First-principles data

F on O's site next to interstitial F in InGaZnO4 [P2/m] (Ga and Zn ordered in rows, charge +2, spin 1, on the O site with 2 Ga and 2 Zn at a mean 1.99 Å, about C1 symmetry, nucleus: O with 1 Ga at 1.90 Å and 2 Zn at 2.00 Å, 6.61 Å from the atom with the most spin) was studied in DD-PBE0 on HSE06 geometries (remark: the defect's images may have set the spin's place), where its ¹⁷O A_iso equals -33.7 MHz, its oxygen-17 anisotropic hyperfine constant b, defined by A∥ = a + 2b equals -36.5 MHz, its ¹⁷O CQ equals -6.43 MHz and its ∫(ρ↑ − ρ↓) dV over the atom's Voronoi cell equals 0.447 electrons.

Within LAK on r2SCAN geometries, an In atom (bonded to 4 O and 1 H; to 5 O without the defect; 2.10 Å from the defect) at an O vacancy holding one H (charge +1; as H on metal; the missing O was bonded to 3 In; nearest metals In at 2.1 Å, In at 2.2 Å, In at 2.9 Å, In at 3.5 Å and Zn at 3.6 Å) in amorphous In-Zn-O with In:Zn = 1:5 (remark: such values missed their lab check, which had only other elements; a learned potential made the glass) is found to have a C_Q (e²qQ/h) of ¹¹⁵In of -414 MHz.

MeOH adsorbed on Si0.5Ge0.5(100)-(2×1), with one H on each dimer atom (coverage 0.82 per nm², intact) was studied in r2SCAN+rVV10 (remark: one random arrangement of the alloy), where its minimum nonbonded H(ads)···Ge(surf) distance equals 2.80 angstrom, its largest Δr(O–H) upon adsorption equals 0.004 angstrom, its largest Δr(C–O) upon adsorption equals 0.003 angstrom and its largest Δr(C–H) upon adsorption equals -0.001 angstrom.

Ru on Ga's site in zinc-blende GaP [F-43m] (in the growth that favours it most, with chemical potentials relative to the elements of -0.64 eV for Ru and -0.34 eV for Ga) was studied in r2SCAN with HSE06 band edges (remark: the defect may not keep this charge in a larger cell; not checked against measurements), where its defect formation energy ΔHD,q (q = -3, EF = EV) equals 8.23 eV.